| Crystal | Space group | System | Method | Remark | Result | experiment |
|---|---|---|---|---|---|---|
| Ga2NAs | R3m | at 3 GPa | mBEEF | - | DOS near EF (about ±0.2 eV) 0.109 states/eV per atom | - |
| InGaAl6N8 | P3m1 | - | WC | - | average electron effective mass 0.37 m_0 | - |
| Nb3Ag2 | Fmmm, #69 | - | r2SCAN meta-GGA | - | DOS near EF (about ±0.4 eV) 0.613 states/eV per atom; maximum zone-centre phonon frequency ω_max of the modelled cell 246.0 cm^-1 | - |
| In5As4Sb | R3m, #160 | under 2 GPa pressure | PET-OMAD-S (machine-learned potential) | - | lowest zone-center optical phonon frequency (negative if imaginary) 25.44 cm^-1 | - |
| Al3NPAs | P3m1 | +1% uniaxial strain along [1-100] | PET-OMAD-S (machine-learned potential) | without LO-TO splitting | highest Γ-point phonon frequency 674 cm^-1 | - |
| RhAsSe | P213 | +0.75% biaxial strain in the (111) plane | r2SCAN meta-GGA | - | calculated lowest direct band-gap energy E_dir 1.500 eV | - |
| CuSn2As3 | Cc, #9 | - | DFT-LDA | doubtful: it includes the strain energy of another functional's geometry | formation energy per atom 0.0 eV atom⁻¹ | - |
| CuSb | Fm-3m, #225 | - | HSE06 hybrid DFT | - | cell volume per atom 20 Å^3/atom | - |
| InSiS3 | P-31m, #162 | +1% (0001) biaxial strain, out-of-plane dimension fixed | r2SCAN+D3(BJ) | without LO-TO splitting | highest Γ-point phonon frequency 590 cm^-1 | - |
| HgCd2Zn3Te6 | P3m1 | - | PET-OMat-S (machine-learned potential) | - | elastic constant C44 14.38 GPa; Hill-averaged Poisson ratio 0.308; longitudinal acoustic velocity (polycrystalline average) 3.162 km s⁻¹; polycrystalline transverse sound velocity 1.665 km s⁻¹; θD from the mean sound velocity 172.8 K | - |
| HfZr2Se3Te3 | P3m1, #156 | - | r2SCAN+D3(BJ) | - | DOS near EF (about ±0.2 eV) 0.176 states/eV per atom | - |
| Al4Pt2GaGe | P-6m2, #187 | - | r2SCAN+SOC | - | formation energy per atom -0.3 eV atom⁻¹ | - |
| SrAgSCl | P4/nmm | +2.4% uniaxial strain along [001], other dimensions held | PBE0 | - | calculated band gap 2.8 eV | - |
| Sc6Al2BO | Fm-3m, #225 | - | DFT (PBEsol) | - | resistivity ρ at 300 K 27 uOhm cm | - |
| Ge3Si | Pmma, #51 | under biaxial strain of -3% in the (010) plane | r2SCAN meta-GGA | - | lowest zone-center optical phonon frequency (negative if imaginary) 73.90 cm^-1 | - |
| Sn3Ge3N8 | R-3m, #166 | - | HSE06 hybrid DFT | - | calculated band gap 2.1 eV | - |
| Co4Ni2AlIn5 | I4/mmm, #139 | - | r2SCAN-L | - | DOS near EF (about ±0.4 eV) 0.656 states/eV per atom | - |
| Cd3Zn3S2Se4 | P3m1, #156 | -0.8% [1-100] uniaxial strain | Stillinger-Weber (force field) | - | lowest zone-center optical phonon frequency (negative if imaginary) 36.48 cm^-1 | - |
| AgCNS | C2/c, #15 | +4.5% [010]/[100] shear strain | DFT (PBEsol) | - | calculated lowest direct band-gap energy E_dir 2.470 eV | - |
| chalcopyrite AgGaTe2 | - | under biaxial strain of +3% in the (110) plane | HSE06 hybrid DFT | - | (110) out-of-plane strain -2.211 % | - |
| LaHI2 | R3m, #160 | - | PET-MAD-S 1.6+D3(BJ) (machine-learned potential) | - | formation energy per atom -1.7 eV atom⁻¹ | - |
| TaWNi | Ima2, #46 | - | MS-PBEl | - | formation energy per atom -0.1 eV atom⁻¹ | - |
| HgAlTlSnBr4 | Cm, #8 | - | DD-PBE0 | - | calculated band gap 0.9 eV | - |
| FeN4 | P-1 | - | LAK | doubtful: the average over energy may be far from the value at the Fermi level itself, and can even change the other way | DOS near EF (about ±0.4 eV) 0.165 states/eV per atom | - |
| W3Ge | P4/mmm, #123 | at the lattice parameters of V3Ge | r2SCAN+SOC | - | DOS near EF (about ±0.2 eV) 0.575 states/eV per atom; mean magnitude of the group velocity on the Fermi surface 5.506 10⁵ m/s | - |
| Sr2CdI6 | P-31m, #162 | under 3 GPa pressure | rVV10 | without LO-TO splitting | highest Γ-point phonon frequency 160 cm^-1 | - |
| YbPd2Si2 | I4/mmm | - | DFT (PBEsol) | - | cell volume per atom 17 Å^3/atom | - |
| Mg4TeSe3 | P6_3mc, #186 | - | DFT (PBEsol) | - | signed birefringence (nε − nω) 0.040 | - |
| TiSn3S3Se5 | P3m1, #156 | -0.8% [1-100] uniaxial strain | optPBE-vdW | - | ΔE vs. the undeformed cell 0.491 meV/atom; longitudinal stress in uniaxial tension (+) or compression (−) -0.797 GPa | - |
| Hf3B4 | Immm, #71 | - | r2SCAN meta-GGA | - | lowest zone-center optical phonon frequency (negative if imaginary) 148.6 cm^-1 | - |
| 6H-SiC | P6_3mc, #186 | +1% (10-10) biaxial strain, out-of-plane dimension fixed | DFT (PBEsol) | - | total (electronic + ionic) dielectric constant 11 | unstrained SiC (6H, P63mc): static permittivity = 9.7 |
| Au2SiSe3 | Cc | - | HSE06 hybrid DFT | - | calculated band gap 1.9 eV | - |